{"formula": "monoclinic yttrium scandium gallium nitride (YScGa2N4)", "sg": "P2/m", "case": "on the lattice of YScAl2N4", "xc": "DFT (LDA)", "bulk elastic modulus [GPa]": 263}
{"formula": "trigonal magnesium copper telluride (MgCuTe2)", "sg": "P3m1", "xc": "PET-OMat-S (machine-learned potential)", "bulk elastic modulus [GPa]": 40}
{"formula": "orthorhombic Ga3P2As", "sg": "Imm2", "case": "on the lattice of In3P2As", "xc": "DFT-r2SCAN", "bulk elastic modulus [GPa]": 19}
{"formula": "cubic intermetallic InCd3", "sg": "Pm-3m", "case": "on the lattice of NbCd3", "xc": "PET-OMat-S (machine-learned potential)", "bulk elastic modulus [GPa]": 95}
{"formula": "trigonal Ta4CN3", "sg": "P-3m1", "xc": "MACE-MPA-0 (machine-learned potential)", "bulk elastic modulus [GPa]": 342}
{"formula": "Cr3WSb4", "sg": "P2/m", "xc": "MACE-MPA-0 (machine-learned potential)", "remark": "doubtful: it relaxed to a cell whose proportions differ from the given one's by over 8%", "bulk elastic modulus [GPa]": 76}
{"formula": "trigonal tantalum zirconium carbide (TaZrC)", "sg": "P3m1", "xc": "MACE-MPA-0 (machine-learned potential)", "bulk elastic modulus [GPa]": 158}
{"formula": "In2GaP3", "sg": "P3m1", "xc": "GFN1-xTB (tight binding)", "bulk elastic modulus [GPa]": 70}